* wurtzite ZnSe (P63mc, hexagonal), +0.5% [11-20] uniaxial strain: r2SCAN energy relative to the unstrained cell 0.141 meV/atom, uniaxial stress, positive in tension 0.397 GPa
* cinnabar (HgS) (P3221, trigonal), +3% isotropic strain within the (0001) plane: r2SCAN+D3(BJ) energy relative to the unstrained cell 4.316 meV/atom, mean in-plane stress, positive in tension 0.943 GPa
* AlBAs2 (R3m), -1% uniaxial strain along [1-100]: PBEsol energy relative to the unstrained cell 0.866 meV/atom, uniaxial stress, positive in tension -1.512 GPa
* Al5As4Sb (I-4m2), +1% uniaxial strain along [001], other dimensions held: PET-OMat-S+D3(BJ) (machine-learned potential) energy relative to the unstrained cell 0.748 meV/atom, uniaxial stress, positive in tension 0.996 GPa